Computed values

TaWMoS6, sheet / DFT (PBEsol) / mean density of states in a window of roughly ±0.4 eV centred on E_F: 0.308 states/eV per atom
Ni3Sn3Bi (space group Cm, no. 8), Cu atom occupying a Ni lattice site (next to 1 Bi, 3 Ni and 6 Sn), x_Cu = 16.7% / r2SCAN+SOC / mean density of states in a window of roughly ±0.4 eV centred on E_F: 0.412 states/eV per atom
TiTaC (space group Imma), neutral C vacancy (next to 2 Ta and 4 Ti), 24-atom cell / DFT (PBEsol) / mean density of states in a window of roughly ±0.4 eV centred on E_F: 0.690 states/eV per atom
VSnTe4 (space group P2/m, no. 10), neutral vacancy on the vanadium sublattice, supercell of 24 atoms / r2SCAN+rVV10 / mean density of states in a window of roughly ±0.4 eV centred on E_F: 0.617 states/eV per atom / spin polarisation near the Fermi level: 6.85 % / total spin magnetic moment of the cell: 1.929 Bohr magnetons / highest spin moment of any atom: 1.806 Bohr magnetons
Pb4SiGe7 (space group P3m1) / DFT (PBE) / mean density of states in a window of roughly ±0.4 eV centred on E_F: 0.229 states/eV per atom / mixing energy relative to PbGe2 and PbSi2 in the P-6m2 structure: 2.336 meV/atom
Sn2GeSi (space group P3m1, no. 156), neutral vacancy on the Ge sublattice (next to 4 Sn), supercell of 32 atoms / r2SCAN meta-GGA / mean density of states in a window of roughly ±0.4 eV centred on E_F: 0.235 states/eV per atom
WSiC2 (space group P6_3mc, no. 186), neutral Si on the C site (3-fold site), supercell of 32 atoms / DFT (PBE) / mean density of states in a window of roughly ±0.4 eV centred on E_F: 0.409 states/eV per atom
Hf3TaNb2N6 (space group P3m1), V substituting for Hf (site 1 of 3), 1 in 12 / DFT-LDA / mean density of states in a window of roughly ±0.4 eV centred on E_F: 0.307 states/eV per atom
NiCuAl3 (space group P3m1, no. 156), Co atom occupying a Ni lattice site, x_Co = 16.7% / DFT (PBEsol) (remark: doubtful: the k-mesh, or the interpolation on it, may be too coarse) / mean density of states in a window of roughly ±0.4 eV centred on E_F: 0.214 states/eV per atom
W2MoSi6 (space group C2/m, no. 12), neutral vacancy on the Si sublattice (next to 2 Mo, 5 Si and 3 W), supercell of 27 atoms / r2SCAN meta-GGA / mean density of states in a window of roughly ±0.4 eV centred on E_F: 0.333 states/eV per atom
Rh2Co7Ag3 (space group P3m1) / DFT (PBEsol) / mean density of states in a window of roughly ±0.4 eV centred on E_F: 1.009 states/eV per atom / spin polarisation near the Fermi level: -43.64 % / highest spin moment of any atom: 1.784 Bohr magnetons
WTi3Si4 (space group Pmm2, no. 25), neutral Si on the W site, supercell of 32 atoms / DFT (PBE) / mean density of states in a window of roughly ±0.4 eV centred on E_F: 0.534 states/eV per atom
MgCd3Cu8 (space group P-4m2, no. 115) / DFT (PBEsol) / mean density of states in a window of roughly ±0.4 eV centred on E_F: 0.364 states/eV per atom / mixing energy relative to MgCu2 and CdCu2 in the Fd-3m structure: -12.49 meV/atom
TaAl (space group P4/mmm, no. 123) / DFT (PBE) / mean density of states in a window of roughly ±0.4 eV centred on E_F: 0.444 states/eV per atom
Pt (platinum) (space group Fm-3m, no. 225), neutral lattice vacancy, supercell of 27 atoms / r2SCAN meta-GGA / mean density of states in a window of roughly ±0.4 eV centred on E_F: 1.382 states/eV per atom
TiWPd2Si4 (space group P4/mmm, no. 123), Cd atom occupying a Pd lattice site (14-fold site), 1 in every 8 substituted / rev-vdW-DF2 / mean density of states in a window of roughly ±0.4 eV centred on E_F: 0.453 states/eV per atom